{"compound": "La2Al2I(11-20) slab", "space_group": "P63/mmc", "system": "8.7 Å film", "method": "r2SCAN+SOC", "remark": "doubtful: it includes the strain energy of another functional's geometry", "γ_surf [J/m^2]": 0.93}
{"compound": "W3MoSi8(010) slab", "space_group": "Cmmm", "system": "3.9 Å film", "method": "MACE-MPA-0 (machine-learned potential)", "γ_surf [J/m^2]": 2.19}
{"compound": "InGaS2(100) slab", "space_group": "Pmn21", "system": "3.8 Å film", "method": "WC", "remark": "doubtful: it includes the strain energy of another functional's geometry", "γ_surf [J/m^2]": 0.33}
{"compound": "Ga3PAs2(11-20) slab", "space_group": "P3m1", "system": "3.9 Å film", "method": "GGA-PBEsol", "γ_surf [J/m^2]": 0.59}
{"compound": "Nb2AsP(010) slab", "space_group": "Imm2", "system": "5.1 Å film", "method": "GGA-PBE", "remark": "doubtful: it includes the strain energy of another functional's geometry", "γ_surf [J/m^2]": 2.47}
{"compound": "Ga2Ge2O7", "space_group": "C2/c", "system": "(001) surface, 4.6 Å film", "method": "SCAN", "remark": "doubtful: it includes the strain energy of another functional's geometry", "γ_surf [J/m^2]": 1.16}
{"compound": "phenacite-type Ge3N4(0001) slab", "system": "6.2 Å film", "method": "GGA-PBE", "γ_surf [J/m^2]": 1.85}
{"compound": "HfZr2N3(10-10) slab", "space_group": "P-3m1", "system": "8.3 Å film", "method": "GGA-PBEsol", "γ_surf [J/m^2]": 2.85}